r2SCAN meta-GGA gives a periodically ordered alloy containing 1 Sc_Al per 6 Al lattice sites in aluminum nitride in P63mc, No. 186 (hexagonal wurtzite, P31m-symmetric Al5ScN6 cell with no net charge, stretched along [0001], free of lateral and shear stress) an energy relative to the unstrained structure at 1% tensile strain of 0.8 meV atom⁻¹, an energy relative to the unstrained structure at 2.5% tensile strain of 5.5 meV atom⁻¹, an energy relative to the unstrained structure at 5% tensile strain of 22.4 meV atom⁻¹, an energy relative to the unstrained structure at 7.5% tensile strain of 51.1 meV atom⁻¹, an energy relative to the unstrained structure at 10% tensile strain of 91.0 meV atom⁻¹ and an energy relative to the unstrained structure at 12.5% tensile strain of 140.6 meV atom⁻¹.
scalar-relativistic Hartree-Fock predicts that an isolated neutral N–Ga atom pair (lowest-energy state found, with respect to the isolated atoms) (remark: not checked against measurements) has a pair potential V(r) at r = 1.5 Å of 2.339 eV and a pair potential V(r) at r = 1.6 Å of 1.041 eV.
r2SCAN with HSE06 band edges predicts that interstitial Cl in anatase TiO2 in I41/amd (in the growth that favours it most, with chemical potentials relative to the elements of -1.2 eV for Cl) (remark: a lower state may be missing; not checked against measurements) has a defect formation energy at the valence band maximum (q = +3) of -0.49 eV, a defect formation energy at the valence band maximum (q = +2) of 1.75 eV, a defect formation energy at the valence band maximum (q = +1) of 2.94 eV, a defect formation energy at the valence band maximum (q = 0) of 5.26 eV, a defect formation energy at the valence band maximum (q = -1) of 7.36 eV and a formation energy for E_F in the middle of the band gap of 4.75 eV.
r2SCAN+rVV10 gives (2,4-dimethylpentadienyl)(ethylcyclopentadienyl)ruthenium adsorbed on α-cristobalite SiO2(101) with 2.4 OSiMe3 and 2.4 OH per nm² (intact molecule, surface coverage 0.61 nm^-2) (remark: distant slab atoms move, so it may depend on the cell's size; one of several forms of this termination) a Bader charge on the adsorbate (net, positive for electron loss) of 0.01 e and a VL shift upon adsorption of 0.30 eV.
ωB97X-D3(BJ) predicts that gaseous AcOnBu (name: butyl acetate) has a charge from Hirshfeld population analysis on the C atom with no H attached of 0.20 e.
HSE06//r2SCAN+rVV10 predicts that the removal of one surface atom as MgF2(g) on originally bare MgO(100) in which 11.4 O per nm² were replaced by 2 F apiece (1.41 nm^2 surface supercell) (remark: not checked against measurements; a rebuilt layer, which a real surface needn't reach; an upper bound; the slab may be too thin) has a minimum removal energy over the sites sampled, any ligands coming from the surface of 5.10 eV.
optB86b-vdW on r2SCAN geometries gives a substitutional lithium impurity at the silicon site in tungsten disilicide in I4/mmm, No. 139 (chemical-potential range limited by precipitation of the pure elements or by vacancies forming spontaneously, without other compounds as competing phases) (remark: not checked against measurements; may not be converged with the cell's size) a heat of solution of bulk lithium at the W-rich limit of 0.17 eV and a heat of solution of bulk lithium at the Si-rich limit of 0.63 eV.
r2SCAN meta-GGA gives an O atom (bonded to 4 In at 2.15 to 2.23 Å) in amorphous In2O3 (a-In2O3) (melt-quench model no. 4, without defects) (remark: such values missed their lab check; a learned potential made the glass) a ¹⁷O quadrupolar coupling constant C_Q of -2.79 MHz and an EFG tensor asymmetry of 0.69.